Calculated properties

Mn₃CuAl₄ (Pmmm) (+2.4% isotropic strain within the (001) plane) was studied in r2SCAN, where its density of states within about 0.2 eV of the Fermi level equals 0.528 states/eV per atom, its spin polarisation near the Fermi level equals -35.99 % and its largest spin moment on one atom equals 2.976 μB.
L12 Ni₃Sn was studied in r2SCAN (remark: doubtful: the average over energy may be far from the value at the Fermi level itself, and can even change the other way), where its density of states within about 0.2 eV of the Fermi level equals 0.677 states/eV per atom.
Within optB88-vdW, Zr2IrRu3 (R-3m) (+1.5% biaxial strain in the (0001) plane) (remark: doubtful: the average over energy may be far from the value at the Fermi level itself, and can even change the other way) is found to have a density of states within about 0.2 eV of the Fermi level of 1.196 states/eV per atom.
Within HSE06, TiNiSi₄ (F222) is found to have a density of states within about 0.2 eV of the Fermi level of 0.375 states/eV per atom.
Within HSE06, LiMgPtPb (F-43m) is found to have a density of states within about 0.2 eV of the Fermi level of 0.236 states/eV per atom, a mean Fermi velocity of 11.04 10⁵ m/s, a shear modulus (Hill average) of 32.60 GPa, a Young's modulus (Hill average) of 86.04 GPa, an elastic constant C11 of 99.07 GPa and an elastic constant C12 of 69.69 GPa.
Fe3Co4Sn (P4/mmm) (on the lattice of Fe3Co4Ge) was studied in PBEsol, where its density of states within about 0.2 eV of the Fermi level equals 0.970 states/eV per atom, its spin polarisation near the Fermi level equals -63.02 %, its largest spin moment on one atom equals 2.677 μB, its magnetocrystalline anisotropy (positive for an easy axis) equals -0.002 meV/atom, its magnetocrystalline anisotropy per volume (positive for an easy axis) equals -0.035 MJ/m³ and its orbital moment of the most magnetic element equals 0.059 μB.
Within HSE06, YPd₂Al₃ (P6/mmm) is found to have a density of states within about 0.2 eV of the Fermi level of 0.369 states/eV per atom.
Within LDA, Sc₂RuAu (Fm-3m) is found to have a density of states within about 0.2 eV of the Fermi level of 0.576 states/eV per atom and a mean Fermi velocity of 5.711 10⁵ m/s.
Mg2PtAl (P63/mmc) was studied in TPSS, where its density of states within about 0.2 eV of the Fermi level equals 0.284 states/eV per atom.
NbTiMoS₆ (P3m1) (+2% isotropic strain within the (0001) plane) was studied in GFN1-xTB (tight binding) (remark: doubtful: it relaxed to a cell whose proportions differ from the given one's by over 8%), where its density of states within about 0.2 eV of the Fermi level equals 0.739 states/eV per atom, its energy relative to the unstrained cell equals 7.348 meV/atom and its mean in-plane stress, positive in tension equals 3.159 GPa.
Within PBEsol, ZrNb₂Pt (Ama2) (under 3 GPa) is found to have a density of states within about 0.2 eV of the Fermi level of 0.670 states/eV per atom.
Within PBEsol, Fe₂Ir₂Co₂GaSi (P-4m2) is found to have a density of states within about 0.2 eV of the Fermi level of 0.605 states/eV per atom, a spin polarisation near the Fermi level of -41.81 %, a largest spin moment on one atom of 2.866 μB, an orbital moment of the most magnetic element of 0.083 μB, a shear modulus (Hill average) of 77.00 GPa and a Young's modulus (Hill average) of 208.4 GPa.
Within MS1, Mg₃La₃Pt₂Pd (P-62m) (-0.5% isotropic strain within the (0001) plane) is found to have a density of states within about 0.2 eV of the Fermi level of 0.708 states/eV per atom, an energy relative to the unstrained cell of 0.309 meV/atom and a mean in-plane stress, positive in tension of -0.403 GPa.
Within HSE06, ZrTi₅Ga₂O₂ (Amm2) (using the Hf₅ZrGa₂O₂ cell parameters) is found to have a density of states within about 0.2 eV of the Fermi level of 0.445 states/eV per atom.
Within PBEsol, YNi₃Si₂ (P6/mmm) is found to have a density of states within about 0.2 eV of the Fermi level of 0.748 states/eV per atom.
Within WC, Fe₂CoPt₃ (P2/m) is found to have a density of states within about 0.2 eV of the Fermi level of 0.879 states/eV per atom, a spin polarisation near the Fermi level of -56.43 % and a largest spin moment on one atom of 3.009 μB.
D022 VPt₃ (uniaxially strained by -2% along [001]) was studied in TM, where its density of states within about 0.2 eV of the Fermi level equals 0.925 states/eV per atom, its mean Fermi velocity equals 3.086 10⁵ m/s, its spin polarisation near the Fermi level equals 35.86 % and its largest spin moment on one atom equals 0.717 μB. Experimentally, unstrained VPt3 (phase not stated) has an ordered moment of 1 μB (for V, 1.7 K, atomically ordered).
Within LDA, Ag₂MnGeSe₄ (I-42m) is found to have a density of states within about 0.2 eV of the Fermi level of 0.150 states/eV per atom, a spin polarisation near the Fermi level of 50.91 % and a largest spin moment on one atom of 4.111 μB.
Within OFR2, Ag5Pd3Al (Imm2) is found to have a density of states within about 0.2 eV of the Fermi level of 0.293 states/eV per atom.
PbSnHgSe3 (Imm2) was studied in PBEsol, where its density of states within about 0.2 eV of the Fermi level equals 0.238 states/eV per atom.
MnPtAl (P63/mmc) was studied in r2SCAN, where its density of states within about 0.2 eV of the Fermi level equals 0.318 states/eV per atom, its spin polarisation near the Fermi level equals -3.49 %, its shear modulus (Hill average) equals 57.45 GPa, its Young's modulus (Hill average) equals 153.4 GPa, its elastic constant C11 equals 287.1 GPa and its elastic constant C12 equals 141.3 GPa.
ZrCo₅ (F-43m) (uniaxially strained by -1.2% along [111]) was studied in LDA, where its density of states within about 0.2 eV of the Fermi level equals 1.420 states/eV per atom, its spin polarisation near the Fermi level equals -64.52 %, its largest spin moment on one atom equals 1.627 μB, its magnetocrystalline anisotropy (positive for an easy axis) equals -0.012 meV/atom, its magnetocrystalline anisotropy per volume (positive for an easy axis) equals -0.167 MJ/m³ and its orbital moment of the most magnetic element equals 0.072 μB.
Mo4AuGeC2 (P-6m2) was studied in HISS, where its density of states within about 0.2 eV of the Fermi level equals 0.377 states/eV per atom.
AlSb (Cm) was studied in r2SCAN (remark: doubtful), where its density of states within about 0.2 eV of the Fermi level equals 0.244 states/eV per atom.
LuIrAl (P-62m) was studied in r2SCAN+SOC, where its density of states within about 0.2 eV of the Fermi level equals 0.583 states/eV per atom.
In3Se4 (R-3m) (at 4 GPa) was studied in HSE06+D3(BJ), where its density of states within about 0.2 eV of the Fermi level equals 0.144 states/eV per atom.
Within r2SCAN, MgHg₂SSe₂ (P3m1) is found to have a density of states within about 0.2 eV of the Fermi level of 0.343 states/eV per atom.
Within r2SCAN, Ta₂Co₇ (C2/m) (remark: doubtful) is found to have a density of states within about 0.2 eV of the Fermi level of 0.950 states/eV per atom.
Ir₂Ge₃ (C2/c) was studied in mBEEF, where its density of states within about 0.2 eV of the Fermi level equals 0.234 states/eV per atom.
CoNi₂Sn (P4/mmm) was studied in TASK, where its density of states within about 0.2 eV of the Fermi level equals 1.127 states/eV per atom, its mean Fermi velocity equals 2.276 10⁵ m/s, its spin polarisation near the Fermi level equals -61.10 % and its largest spin moment on one atom equals 1.694 μB.
CaPb₃ (Pm-3m) was studied in LDA (remark: doubtful), where its density of states within about 0.2 eV of the Fermi level equals 0.471 states/eV per atom and its mean Fermi velocity equals 4.910 10⁵ m/s.
LuNiPd₃In (R3m) was studied in MGGAC, where its density of states within about 0.2 eV of the Fermi level equals 0.563 states/eV per atom.